Computed values

With HSE06 (relaxed in HSE06), we obtain for a substitutional fluorine impurity (F_O) in low-density (4.75 g cm⁻³) amorphous InGaZnO4 (O site, d(In–O) = 2.11, 2.14, 2.26 Å in the defect-free cell) (remark: a learned potential made the glass; not checked against measurements; one site in one model) a (1+/1-) defect level below the bottom of the conduction band of -0.19 eV.